{"formula": "atomic H adsorbed on bare Ru(10-10)", "case": "coverage 1.09 per nm²", "xc": "vdW-DF2", "shortest bond from adsorbate H to surface Ru [Å]": 1.84}